DFT results

## orthorhombic NaAg3ZrSe2S2 in Cmm2, no. 35
HSE06 results
mean separation ⟨d⟩ between sulfur and its 5 closest neighbors: 2.615 Å

## monoclinic Li4Bi4Se3S in Cm, no. 8
r2SCAN results
mean separation ⟨d⟩ between sulfur and its 5 closest neighbors: 2.503 Å
mean separation ⟨d⟩ between selenium and its 5 closest neighbors: 2.614 Å

## orthorhombic KAg3ZrSe2S2 in Cmm2, no. 35
r2SCAN results
mean separation ⟨d⟩ between sulfur and its 5 closest neighbors: 2.643 Å

## orthorhombic Zr3SeS in Cmcm, no. 63
r2SCAN results
mean separation ⟨d⟩ between sulfur and its 5 closest neighbors: 2.657 Å

## FeCu4Se3S in Cm
r2SCAN results
mean separation ⟨d⟩ between sulfur and its 5 closest neighbors: 2.288 Å
mean separation ⟨d⟩ between selenium and its 5 closest neighbors: 2.419 Å